DFT results

r²SCAN+rVV10 run on ordered Hg0.5Cd0.5Te in R3m, neutral Cd vacancy (VCd), Cd-rich conditions finished: defect formation energy without geometry optimisation = 2.78 eV, change in net magnetic moment = 0.0 μ_B
r²SCAN+rVV10 with HSE06 band edges run on ordered Cd0.5Zn0.5Te in Cm, Cd antisite on the Zn site (CdZn), at (0.49, 0, 0.49) on Wyckoff site 2a, growth optimized to form this defect finished: formation energy (EF = Eg/2) = 0.03 eV
DFT (r2SCAN) run on lanthanum oxytelluride in I4/mmm, neutral Te vacancy (VTe), Te-rich conditions finished: defect formation energy without geometry optimisation = 4.35 eV, change in net magnetic moment = 0.0 μ_B
DFT (r2SCAN) run on Ga2SnO4 in Ama2, (100) slab, outermost layer O, subsurface Ga, from the bulk band edges finished: electron affinity χ = 3.1 eV